Crystal  Space group  System  Functional  Remark  Result
CuAu<sub>3</sub>  Pmmm, orthorhombic  (110) face, film thickness 4.1 Å  GGA-PBEsol  -  γ<sub>surf</sub> 1.3 J/m2
ZrS<sub>2</sub>I<sub>2</sub>  P-1, triclinic  nanosheet, layer count 1  rVV10  -  E<sub>vac</sub> − E<sub>CBM</sub> 4.7 eV
Zn<sub>4</sub>Pt<sub>5</sub>Sc  P4/mmm, tetragonal  -  GGA-PBEsol  without LO-TO splitting  ω<sub>max</sub>(Γ) 273 cm⁻¹
CuNi<sub>2</sub>Ru  P-6m2, hexagonal  neutral ruthenium on the copper site (RuCu), supercell of 36 atoms  r2SCAN+rVV10  -  D(E) averaged from about 0.4 eV below to about 0.4 eV above E<sub>F</sub> 1.119 states/eV per atom; degree of spin polarisation around E<sub>F</sub> -13.13 %; largest on-site spin moment 1.352 μ_B